First-principles data

According to r²SCAN+rVV10, P63/mmc InGaO3(11-20) on Ima2 Sr2In2O5(100) has a shortest nearest-neighbour distance across the interface of 1.80 Å.
According to r²SCAN+rVV10 with HSE06 band edges, the monoclinic InTaO4(010)/tetragonal CuInSe2(101) heterojunction, fit 2 has a VBO (InTaO4 − CuInSe2) of -2.22 eV and a CBO (InTaO4 − CuInSe2) of 2.40 eV.
At the r²SCAN+rVV10 level, the cubic BaMoO3(110)/tetragonal Nb3Si2(110) interface shows a work of separation of 2.46 J/m^2, a shortest nearest-neighbour distance across the interface of 1.67 Å and a contact potential difference of -1.02 eV.
According to r²SCAN+rVV10, the P-AuBr(001)/cubic CsH(100) interface has a work of separation of 0.190 J/m^2, a shortest nearest-neighbour distance across the interface of 3.22 Å and an interfacial dipole shift of 0.806 eV.
At the HSE06 with r²SCAN's spin-orbit shift level, ZrS2 on ZrSe2 shows a calculated Eg(ZrSe2) of 1.08 eV and a calculated Eg(ZrS2) of 1.98 eV.
At the r²SCAN+rVV10 level, Fm-3m HoAs(100) on Fm-3m TiN(100) shows a work of separation of 0.911 J/m^2, a shortest nearest-neighbour distance across the interface of 2.55 Å and a contact potential difference of 1.19 eV.
At the r²SCAN+rVV10 with HSE06 band edges level, MgCl2 on SnSe2 shows a CBO (MgCl2 − SnSe2) of 3.29 eV.
At the r²SCAN+rVV10 level, the perovskite LaLuO3(100)/orthorhombic LaYO3(100) interface shows a work of separation of 2.72 J/m^2, a shortest nearest-neighbour distance across the interface of 2.18 Å and an interfacial dipole shift of 0.00340 eV.
According to derived from HSE06 and from an estimate of the branch point (r²SCAN), chalcopyrite CdSiAs2 (space group I-42d) has a shifted branch point energy EBP measured from the valence band edge of 0.41 eV.
At the a dielectric-dependent hybrid + spin-orbit coupling level, a β-Al1.25In0.25Ga0.5O3/β-Al0.75In0.25GaO3 heterostructure on a (001) β-Ga2O3 substrate shows a CBO (β-Al0.75In0.25GaO3 − β-Al1.25In0.25Ga0.5O3) of -0.202 eV, a calculated Eg(β-Al1.25In0.25Ga0.5O3) of 5.92 eV and a calculated Eg(β-Al0.75In0.25GaO3) of 5.50 eV.
At the r²SCAN+rVV10 with HSE06 band edges level, I41/amd TiO2(101) on P-6m2 GaSe(0001) shows a VBO (TiO2 − GaSe) of -2.91 eV and a CBO (TiO2 − GaSe) of -1.10 eV.
According to r²SCAN+rVV10, Fd-3m HfMo2(100) on Cmc21 Bi2SiO5(100) has a shortest nearest-neighbour distance across the interface of 2.03 Å and an interfacial dipole shift of 0.990 eV.